At the r2SCAN level, interstitial H near the interface of amorphous Al2O3 on amorphous InGaZn4O7 (4.4 Å into the amorphous InGaZn4O7 from interface 2, bonded to 1 O at charge +1, bonded to 1 In + 1 Zn at charge -1, Fermi level at the VBM of amorphous InGaZn4O7, against H2 molecules) (remark: one site in one model; its depth differs with its charge; not checked against measurements) shows a ΔEf, charge state -1 of 2.45 eV.
According to RPBE//rev-vdW-DF2, Mo((CH3)3CN)2(HN(CH3)2)(N(CH3)2)(NH) adsorbed on Mo/N-terminated β-Mo2N(001) (remark: the same calculation in rev-vdW-DF2 missed its lab check) has an E_f (vs. Mo(s), CH4(g), NH3(g), H2(g)) of 12.74 eV.
At the RPBE//rev-vdW-DF2 level, surface-bound Ru(CH3CH(CH2)CH3)Cl3 on RuAl(100) with aluminum termination (remark: the same calculation in rev-vdW-DF2 missed its lab check) shows an E_f (vs. Ru(s), CH4(g), HCl(g), H2(g)) of 0.36 eV.
At the r2SCAN+rVV10//rev-vdW-DF2 level, the Ni(CH3NC(CH3)NCH2) surface species on NiAl(110) whose outermost layer consists of Al and Ni atoms (remark: the same calculation in rev-vdW-DF2 missed its lab check) shows an E_f (vs. Ni(s), CH4(g), NH3(g), H2(g)) of 5.28 eV.
According to rev-vdW-DF2, the cyclo[CH2CHCHCHCHCH] surface species on copper (111) (remark: this method missed its lab check) has a formation energy w.r.t. CH4(g) + H2(g) of 6.09 eV.
At the RPBE//rev-vdW-DF2 level, RhH(PF3)3 adsorbed on Al/Rh-terminated RhAl(110) (remark: the same calculation in rev-vdW-DF2 missed its lab check; some starts fell apart, so it may be short-lived) shows an E_f (vs. Rh(s), HF(g), PH3(g), H2(g)) of -5.19 eV.
At the optB88-vdW//rev-vdW-DF2 level, N(CH3)2* on Si-terminated TiSi(210) (cell axes b < c < a) (remark: the same calculation in rev-vdW-DF2 missed its lab check) shows a formation energy relative to CH4(g), NH3(g) and H2(g) of 0.98 eV.
According to RPBE//rev-vdW-DF2, CNH2 adsorbed on the Al/Sc-terminated Al3Sc(111) surface (remark: the same calculation in rev-vdW-DF2 missed its lab check) has a formation energy relative to CH4(g), NH3(g) and H2(g) of 2.30 eV.